Relaxed structures from a DFT study of Mg on Zr's site next to a vacancy of O in ZrO2 (P21/c); on the O site with 3 Zr at a mean 2.09 Å

They can include metastable forms, forms that only their symmetry keeps from distorting, and reference structures, such as a clean host or a free molecule. Many lattices were held, and may come from another functional. Learned potentials proposed many of the starting structures, and made any amorphous part.

A supercell with the defect (1 Mg, 95 O and 47 Zr atoms, charge -1, net moment 1 μB), relaxed in HSE06:
143
Lattice="-4.2917 -10.4497 -5.2508 4.2917 -10.4497 5.2508 -11.1685 5.2249 5.2802" pbc="T T T"
Zr -3.376 -10.225 -3.718
O -4.944 -9.109 -2.748
O -4.497 -11.792 -2.49
O -4.509 -6.577 -2.492
O -2.613 -14.767 -1.838
O -2.613 -9.552 -1.835
O -7.758 -9.542 -1.832
O -2.627 -4.348 -1.81
Zr -6.06 -10.673 -1.514
Zr -6.055 -5.446 -1.52
Zr -3.816 -13.283 -1.092
Zr -8.968 -8.059 -1.085
Zr -3.809 -8.054 -1.1
O -2.098 -17.385 -0.789
O -7.264 -12.167 -0.78
O -2.111 -12.158 -0.782
O -12.432 -6.935 -0.774
O -7.268 -6.921 -0.768
O -2.1 -6.938 -0.796
O -0.218 -19.615 -0.117
O -5.381 -14.41 -0.116
O -0.24 -14.384 -0.131
O -10.526 -9.181 -0.107
O -5.375 -9.181 -0.121
O -0.238 -9.157 -0.134
O -10.535 -3.969 -0.106
O -5.376 -3.957 -0.116
O -0.237 -3.937 -0.126
O -4.935 -11.723 0.138
O -10.091 -6.508 0.147
O -4.926 -6.492 0.13
O -3.05 -13.962 0.796
O -8.191 -8.748 0.793
O -3.048 -8.73 0.796
O -13.351 -3.514 0.816
O -8.188 -3.54 0.794
O -3.051 -3.492 0.798
Zr -1.327 -18.051 1.106
Zr -6.517 -12.849 1.115
Zr -1.335 -12.845 1.104
Zr -11.653 -7.627 1.124
Zr -6.487 -7.614 1.115
Zr -1.35 -7.587 1.087
Zr -11.637 -2.395 1.128
Zr -6.493 -2.395 1.124
Zr -1.334 -2.393 1.1
Zr -4.249 -15.451 1.538
Zr 0.94 -15.414 1.514
Zr -4.243 -10.226 1.538
Zr 0.837 -10.182 1.529
Zr -4.255 -4.994 1.537
Zr 0.916 -4.994 1.519
Zr -4.241 0.221 1.533
Zr -9.397 -10.217 1.552
Zr -9.395 -5.018 1.555
O -2.542 -16.576 1.843
O -2.533 -11.35 1.846
O -2.536 -6.106 1.834
O -2.527 -0.894 1.832
O -7.694 -11.352 1.856
O -7.713 -6.17 1.893
O -12.847 -6.135 1.87
O -7.69 -0.919 1.868
O -5.818 -14.334 2.514
O -0.657 -14.323 2.509
O -10.963 -9.117 2.518
O -5.807 -9.107 2.506
O -0.668 -9.086 2.506
O -10.966 -3.898 2.522
O -5.802 -3.875 2.518
O -0.654 -3.875 2.502
O -5.797 1.344 2.513
O -5.36 -6.569 2.742
O -5.363 -17.014 2.765
O -10.504 -11.789 2.776
O -5.356 -11.796 2.766
O -0.197 -11.779 2.756
O -10.515 -6.568 2.788
O -0.202 -6.561 2.752
O -10.5 -1.37 2.77
O -5.35 -1.338 2.771
O -8.652 -14.789 3.437
O -3.475 -14.771 3.417
O -3.474 -9.556 3.422
O 1.676 -9.57 3.386
O -8.607 -9.523 3.44
O -8.62 -4.301 3.417
O -3.475 -4.327 3.426
O -8.599 0.925 3.429
Zr -6.946 -15.903 3.743
Zr -1.787 -10.674 3.744
Zr -1.768 -5.451 3.734
Zr -12.052 -0.199 3.731
Zr -6.927 -0.224 3.745
Zr -12.061 -10.654 3.756
Zr -6.905 -10.672 3.752
Zr -12.071 -5.455 3.753
Zr -6.931 -5.49 3.794
Zr 0.486 -13.282 4.147
Zr -9.867 2.4 4.127
Zr -9.815 -13.282 4.168
Zr -4.682 -13.294 4.169
Zr 0.487 -8.056 4.156
Zr -9.767 -8.032 4.242
Zr -4.69 -8.043 4.182
Zr -9.82 -2.845 4.166
Zr -4.683 -2.848 4.175
O 2.197 -12.161 4.42
O -8.114 -12.165 4.481
O -2.971 -12.166 4.48
O -2.936 -6.954 4.46
O -8.13 -1.704 4.501
O -8.166 -6.834 4.604
O -6.192 -9.23 5.125
O -1.072 -9.186 5.134
O -6.262 -3.959 5.155
O -5.702 -6.498 5.345
O -10.937 -11.702 5.402
O -5.781 -11.749 5.4
O -0.637 -11.723 5.39
O -10.953 -6.47 5.426
O -0.619 -6.498 5.386
O -10.938 -1.252 5.399
O -5.792 -1.272 5.402
O -10.938 3.959 5.418
O 1.262 -8.745 6.033
O -9.068 1.707 6.044
O -3.879 -8.751 6.051
O -9.095 -8.71 6.107
O -9.045 -3.564 6.06
O -3.925 -3.53 6.058
Mg -7.271 -7.815 6.264
Zr -2.2 -7.617 6.363
Zr -7.351 -2.39 6.382
Zr -5.113 -10.215 6.797
Zr -5.165 -5.067 6.778
O -8.536 -11.348 7.106
O -3.412 -6.14 7.104
O -8.557 -0.909 7.121
O -6.63 -9.153 7.801
O -6.694 -3.874 7.781
O -6.334 -6.531 8.005
Zr -7.766 -5.417 9.045
